Calculated properties

MnCuCs2I5Cl (#42); r²SCAN+rVV10 (remark: doubtful: the cell and its end members may not have kept one structure); Cs2CuMnCl6–Cs2CuMnI6 mixing energy (I4/mmm endmembers as reference) 6.385 meV/atom
MnCuCs2I3Cl3 (#42); LDA+U (remark: doubtful: it includes the strain energy of another functional's geometry); Cs2CuMnCl6–Cs2CuMnI6 mixing energy (I4/mmm endmembers as reference) 18.40 meV/atom